According to DFT-LDA, substitutional Pb on the vanadium site (4-fold site) in β-O5V2 (P2_1/m, monoclinic) (1 in 8) (remark: doubtful: it includes the strain energy of another functional's geometry) has an energy of substitution of 7.3 eV.

According to HSEsol, Mg6AgAl (I4/mmm) has a D(E) averaged from about 0.2 eV below to about 0.2 eV above E_F of 0.309 states/eV per atom.

At the HSE level, ordered Pd5AuSb0.5As0.5 (I4/mmm, tetragonal) shows a computed energy band gap of 0.0 eV.

At the r²SCAN level, the β-MoNi4(100) surface (8.5 Å film) shows a surface energy per unit area of 3.1 J/m^2.

According to r²SCAN+rVV10, the (001) surface of CoTeO3 (Pnma) (5.3 Å film) (remark: not the ground state) has a net magnetic moment μ of 0.6 μB per atom.

At the HSE level, Ti2CuAl4 intermetallic (R3m, rhombohedral) shows a computed energy band gap of 0.0 eV.

At the HSE level, a neutral W-site vacancy in TiNbWRu intermetallic (Pmmm, orthorhombic) (32-atom cell) shows a D(E) averaged from about 0.4 eV below to about 0.4 eV above E_F of 0.535 states/eV per atom.

According to OFR2, substitutional Pb on the Si site (next to 4 Si and 4 Zr) in ZrSi2 (zirconium silicide) (C2/c, monoclinic) (1 in 20) has a D(E) averaged from about 0.4 eV below to about 0.4 eV above E_F of 0.283 states/eV per atom.

At the HSE level, substitutional Pt on the Ag site (6-fold site) in YAg5 intermetallic (F-43m, cubic) (1 in 20) shows a D(E) averaged from about 0.4 eV below to about 0.4 eV above E_F of 0.421 states/eV per atom.

At the r²SCAN level, ordered Ba0.5Sr0.5Au3Ga2 (P6/mmm, hexagonal) shows an E_form of -0.5 eV/atom.

At the SevenNet-0 (machine-learned potential) level, CsRb4CuSb2 (cesium rubidium copper antimonide) (R-3m, rhombohedral) shows an average volume per atom of 42 Å3/atom.

At the GGA-PBEsol level, Cu3AgAl4O8 (copper silver aluminum oxide) (R-3m, rhombohedral) shows a relative permittivity ε_r (electronic contribution, averaged over directions) of 5.812 and a directionally averaged long-wavelength refractive index of 2.411.

At the PET-OMat-S (machine-learned potential) level, Rb2UO4 (rubidium uranium oxide) (I4/mmm, tetragonal) shows an average volume per atom of 19 Å3/atom.

According to vdW-DF-cx, Pd25Ge9 (palladium germanide) (P-3, trigonal) has a D(E) averaged from about 0.4 eV below to about 0.4 eV above E_F of 0.436 states/eV per atom.

At the r²SCAN+SOC level, K2Li2ThS4 (C2/m) (remark: doubtful: it includes the strain energy of another functional's geometry) shows an E_form of -1.8 eV/atom.

At the r²SCAN+rVV10 level, the (10-10) surface of Zr2Co3Al (P63/mmc) (8.7 Å film) shows a workfunction of 3.9 eV.